Calculated properties

Calculations on a Zn atom (neighbours O at 1.94, 1.96, 2.00 and 2.21 Å; nearest metal Ga at 3.08 Å; 2.61 Å from the defect) at interstitial H (charge +1; as a hydroxyl; nearest metals Zn at 2.6 Å, In at 2.6 Å, In at 2.7 Å, Ga at 3.3 Å and Ga at 3.6 Å) in low-density amorphous InGaZnO4 (4.75 g/cm³) with r²SCAN ΔSCF (remark: not checked against measurements; a learned potential made the glass; includes a lasting rearrangement of the glass; without the cell's charged background, about 0.2 eV higher per unit of positive charge) yield a Zn 2p core-level binding energy shift relative to the Zn average in the defect-free film of 0.40 eV.
Calculations on a Zn atom (neighbours O at 1.93, 1.96, 2.00 and 2.01 Å; nearest metal Zn at 2.79 Å; 2.26 Å from the defect) at an O vacancy (charge +2; the missing O was bonded to 1 In and 3 Zn; nearest metals Zn at 2.3 Å, Zn at 2.3 Å, Zn at 2.5 Å, In at 2.5 Å and Zn at 3.0 Å) in a-InZnO (In:Zn = 1:1) with LAK ΔSCF on r²SCAN geometries (remark: not checked against measurements; a learned potential made the glass; without the cell's charged background, about 0.2 eV higher per unit of positive charge) yield a Zn 2p core-level binding energy shift relative to the Zn average in the defect-free film of 0.31 eV.
With HSE06 ΔSCF on r²SCAN geometries, we obtain for a Zn atom (with a share of the trapped electrons; neighbours O at 1.95, 2.10 and 2.28 Å; nearest metal In at 2.68 Å; 2.45 Å from the defect) at interstitial H (charge -1; as a hydroxyl; nearest metals Zn at 2.4 Å, Zn at 2.4 Å, In at 2.7 Å, In at 2.7 Å and Ga at 2.7 Å) in amorphous mixed oxide of indium, gallium and zinc in the atomic proportions 5:1:3 (remark: not checked against measurements; a learned potential made the glass; it may ionize in a larger cell; metals trap two of the electrons, and in HSE06 such forms are almost never as stable as charge +1; without the cell's charged background, about 0.2 eV higher per unit of positive charge) a Zn 2p core-level binding energy shift relative to the Zn average in the defect-free film of 0.05 eV.
Calculations on a Zn atom (with a share of the trapped electrons; neighbours O at 1.95, 1.96 and 2.07 Å; nearest metal In at 2.58 Å; 3.04 Å from the defect) at interstitial H (charge -1; as a hydroxyl; nearest metals Zn at 2.3 Å, Zn at 2.4 Å, Zn at 2.5 Å, In at 2.8 Å and Zn at 3.0 Å) in a-InZnO (In:Zn = 1:2) with r²SCAN ΔSCF (remark: not checked against measurements; a learned potential made the glass; metals trap two of the electrons, and in HSE06 such forms are almost never as stable as charge +1; without the cell's charged background, about 0.2 eV higher per unit of positive charge) yield a Zn 2p core-level binding energy shift relative to the Zn average in the defect-free film of 0.01 eV.
With LAK ΔSCF on r²SCAN geometries, we obtain for a Zn atom (with a share of the trapped electrons; neighbours O at 1.97 and 2.02 Å; nearest metal In at 2.72 Å; 1.66 Å from the defect) at an O vacancy (charge 0; the missing O was bonded to 1 In, 1 Ga and 1 Zn; nearest metals Zn at 1.7 Å, In at 2.0 Å, Ga at 2.6 Å, Zn at 3.2 Å and Ga at 3.6 Å) in amorphous In-Ga-Zn oxide (In:Ga:Zn = 1:3:2) (remark: not checked against measurements; a learned potential made the glass) a Zn 2p core-level binding energy shift relative to the Zn average in the defect-free film of -0.02 eV.
Calculations on a Zn atom (neighbours O at 1.93, 1.94, 1.98 and 2.06 Å; nearest metal Ga at 3.06 Å; 2.32 Å from the defect) at interstitial H (charge +1; as a hydroxyl; nearest metals Zn at 2.3 Å, Ga at 2.4 Å, Zn at 2.6 Å, Zn at 2.8 Å and Ga at 3.1 Å) in a-GaZnO (Ga:Zn = 2:1) with LAK ΔSCF on r²SCAN geometries (remark: not checked against measurements; a learned potential made the glass; without the cell's charged background, about 0.2 eV higher per unit of positive charge) yield a Zn 2p core-level binding energy shift relative to the Zn average in the defect-free film of 0.30 eV.
With HSE06 ΔSCF, we obtain for a Zn atom (bonded to 5 O at 1.95 to 2.21 Å; 5.3 Å into the amorphous InGaZn4O7 from the interface) in a stack of Al2O3 on InGaZn4O7 (both amorphous) (remark: atoms' shifts narrowly missed their lab check; one small model of the interface) a Zn 2p binding energy shift relative to the average inside the amorphous InGaZn4O7 of -0.16 eV.
With LAK ΔSCF on r²SCAN geometries, we obtain for a metal with a share of the trapped electrons at interstitial H (charge -1; with two electrons trapped on metals) in amorphous mixed oxide of indium, gallium and zinc in the atomic proportions 4:2:3 (remark: not checked against measurements; a learned potential made the glass; without the cell's charged background, about 0.2 eV higher per unit of positive charge; most sites may ionize in a larger cell; some sites include a lasting rearrangement of the glass; most sites are probably less stable than at charge +1) a mean shift in Zn 2p core-electron binding energy (ΔCEBE) across 5 sites where the atom is zinc, measured from that element's average in the defect-free film of -0.15 eV, a Zn 2p CLS (min. of 5 Zn sites, site BE minus average Zn BE in the defect-free film) of -0.48 eV and a XPS binding-energy shift of Zn 2p from the zinc average in the defect-free film (highest value among 5 sites where the probed atom is Zn) of 0.32 eV.
Calculations on a Zn atom (neighbours O at 1.87, 1.87 and 2.07 Å; H at 1.81 Å; nearest metal In at 2.93 Å; 1.81 Å from the defect) at an O vacancy holding one H (charge +1; as H on metal; the missing O was bonded to 3 In and 1 Zn; nearest metals Zn at 1.9 Å, In at 2.2 Å, In at 2.3 Å, In at 2.7 Å and Zn at 3.6 Å) in amorphous In-Ga-Zn oxide (In:Ga:Zn = 1:1:2) with r²SCAN ΔSCF (remark: not checked against measurements; a learned potential made the glass; includes a lasting rearrangement of the glass; without the cell's charged background, about 0.2 eV higher per unit of positive charge) yield a Zn 2p core-level binding energy shift relative to the Zn average in the defect-free film of 0.55 eV.
Calculations on a Zn atom (neighbours O at 1.91, 1.92, 1.95 and 1.98 Å; nearest metal Zn at 2.81 Å; 2.4 Å from the defect) at interstitial H (charge +1; as a hydroxyl; nearest metals Zn at 2.4 Å, In at 2.5 Å, Ga at 2.5 Å, Ga at 2.5 Å and Zn at 2.6 Å) in amorphous mixed oxide of indium, gallium and zinc in the atomic proportions 2:1:2 with HSE06 ΔSCF on r²SCAN geometries (remark: not checked against measurements; a learned potential made the glass; without the cell's charged background, about 0.2 eV higher per unit of positive charge) yield a Zn 2p core-level binding energy shift relative to the Zn average in the defect-free film of 0.05 eV.
Calculations on a Zn atom (neighbours O at 1.94, 1.96 and 2.09 Å; H at 1.75 Å; nearest metal In at 3.02 Å; 1.75 Å from the defect) at an O vacancy holding one H (charge +1; as H on metal; the missing O was bonded to 1 In and 2 Zn; nearest metals Zn at 1.8 Å, In at 2.0 Å, Zn at 3.0 Å, Zn at 3.1 Å and Ga at 3.1 Å) in amorphous mixed oxide of indium, gallium and zinc in the atomic proportions 1:1:4 with r²SCAN ΔSCF (remark: not checked against measurements; a learned potential made the glass; without the cell's charged background, about 0.2 eV higher per unit of positive charge) yield a Zn 2p core-level binding energy shift relative to the Zn average in the defect-free film of 0.34 eV.
Calculations on a Zn atom (neighbours O at 1.89, 1.90 and 1.98 Å; nearest metal Ga at 2.71 Å; 2.4 Å from the defect) at an O vacancy (charge +2; the missing O was bonded to 1 Ga and 3 Zn; nearest metals Zn at 1.9 Å, Zn at 2.4 Å, Ga at 2.8 Å, Zn at 3.0 Å and Zn at 3.1 Å) in amorphous mixed oxide of indium, gallium and zinc in the atomic proportions 1:3:6 with LAK ΔSCF on r²SCAN geometries (remark: not checked against measurements; a learned potential made the glass; without the cell's charged background, about 0.2 eV higher per unit of positive charge) yield a Zn 2p core-level binding energy shift relative to the Zn average in the defect-free film of 0.47 eV.